Calculated properties

Crystal & Symmetry & System & Theory & Remark & Result \\
\hline
PbAs2O6 & P-31m & - & HSE & - & theoretical band gap 3.49 eV \\
TaNbAl6 & P4/mmm & neutral Al vacancy (next to 8 Al and 4 Ta), 32-atom cell, from the pure elements & GGA-PBE & - & defect formation energy 2.08 eV \\
AlBN2(11-20) & P3m1, trigonal & 4.3 Å thick & TPSS & doubtful: it includes the strain energy of another functional's geometry & surface energy 1.48 J/m² \\
SnPtS2Se2 & P2/m, monoclinic & 2D sheet, number of layers: 1 & HSE06@PBE & - & theoretical band gap 2.01 eV \\
CaC2-II & C2/c & (010) surface, 6.1 Å film & LDA & - & ionization potential 4.90 eV \\
MgAl & R-3m & (10-10) surface, 7.0 Å film & SevenNet-0 (machine-learned potential) & - & surface energy 0.59 J/m² \\
Na2AgCuO4 & Pm, monoclinic & neutral copper-on-silver antisite, biaxially strained by +0.5% in the (100) plane (ordered-cell indices), supercell of 32 atoms, chemical potentials of the pure elements & GGA-PBE & doubtful & defect formation energy -1.30 eV \\
Al2In4P2As3Sb & P1, triclinic & - & r²SCAN & - & mean electron mass 0.10 electron masses \\